Simulation summary

- diamond-cubic Ge [No. 227], Bi–As complex (Bi_Ge–As_Ge), at the measured lattice, charge 0, atom: Ge with 1 As at 2.44 Å and 3 Ge at 2.45 to 2.46 Å, 2.4 Å from the defect: PBEsol ΔSCF on r2SCAN geometries (remark: such values missed their lab check; one k-point can split like atoms by about 0.3 eV) Ge 2p core-level binding energy shift from the defect-free crystal 0.04 eV
- Ge(001)–GeO2 interface, Ge atom (bonded to 4 Ge at 2.43 to 2.48 Å; 3.3 Å from the defect's centre; 5.0 Å into the Ge from the interface) at interstitial H (charge +1; 7.3 Å into the Ge from the interface) in a stack: HSE06 ΔSCF (remark: atoms' shifts narrowly missed their lab check; one small model of the interface) binding-energy shift of the Ge 2p photoemission line from its mean position in the defect-free Ge interior 0.36 eV